DFT results

At the r2SCAN + dilute-defect thermodynamics level, Al3Nb (I4/mmm) (tetragonal D0_22, Nb excess of 0.2 at.%) (remark: this method missed its lab check on diffusion in compounds; uses lower magnetic states in which it wasn't relaxed) shows an effective activation energy at 300 °C of diffusion by the Nb antisite-vacancy pair, formation plus migration (along c) of 2.94 eV.